Computed values

## Pt$_{2}$SbTe$_{2}$ (P6$_{3}$/mmc)
r2SCAN+rVV10 results
plasma frequency: 3.76 eV
rms Fermi velocity: 6.01 ×10⁵ m/s
resistivity times mean free path: 22.0 ×10⁻¹⁶ Ω m²
lowest plasma frequency: 3.64 eV
highest plasma frequency: 3.82 eV
resistivity times mean free path along best axis: 20.8 ×10⁻¹⁶ Ω m²

## C$_{15}$H$_{10}$Br$_{2}$O (P$\bar{1}$)
r2SCAN+rVV10 results
distance to the next valence band: 0.01 eV

## RbNa$_{2}$SbCl$_{6}$ (R3)
r2SCAN+SOC results
valence spin splitting: 11 meV
conduction spin splitting: 22 meV
conduction spin splitting coefficient α: 0.20 eV Å

## Zn8Si (I4/mmm)
r2SCAN results
nearest neighbours (Zn–Zn): 2.72 Å
nearest neighbours (Zn–Si): 2.73 Å